Simulation summary

## a free-standing (011) film of 8 cation layers cut from monoclinic (P21/c) Hf0.5Zr0.5O2, Hf and Zr in alternate planes, with 1 × (3 O replaced by 2 N) on each face per 38 Å² cell
one-shot HSE06 on r2SCAN+rVV10 orbitals and geometries results
remark: not checked against measurements; the k-mesh can miss a band edge
E_vac − E_CBM(bulk) at the surface with the higher vacuum level: 0.64 eV
electron affinity E_vac − E_C (bulk E_C, lower of the two faces' vacuum levels): 0.60 eV

## substrate-free ZrO2 film 8 cation layers thick, cut parallel to the (101) plane of the tetragonal P42/nmc crystal, indices w.r.t. 3.6×3.6×5.2 Å cell, O swapped for 2 F on both sides, 4× per side per 45 Å²
one-shot HSE06 on r2SCAN+rVV10 orbitals and geometries results
remark: not checked against measurements; it may have no barrier to the lower form; only metastable; the k-mesh can miss a band edge
electron affinity E_vac − E_C (bulk E_C, lower of the two faces' vacuum levels): 3.24 eV

## free-standing TiO2 in the rutile structure (P42/mnm, (110) slab, thickness = 6 cation layers), 2×1, bare, 1 Ce for Ti per cell (38 Å²), dopants in the middle layers of the film
one-shot HSE06 on r2SCAN+rVV10 orbitals and geometries results
remark: not checked against measurements; one-shot gaps come out too wide in this compound; the k-mesh can miss a band edge
electron affinity of the surface with the higher vacuum level: 4.66 eV
depth of the conduction band minimum below the lower of the two surface vacuum levels: 4.23 eV
calculated bandgap (counting any surface states): 3.80 eV

## a free-standing (010) film of 6 cation layers cut from non-polar orthorhombic (Pbcn) HfO2, indexed on a 4.9 × 5.7 × 5.2 Å cell, with 2 H2O taken up on each face per 25 Å² cell
one-shot HSE06 on r2SCAN+rVV10 orbitals and geometries results
remark: not checked against measurements; it may have no barrier to the lower form; sensitive to the arrangement of H; only metastable; the k-mesh can miss a band edge
E_vac − E_CBM(bulk) at the surface with the higher vacuum level: 0.90 eV
electron affinity E_vac − E_C (bulk E_C, lower of the two faces' vacuum levels): 0.87 eV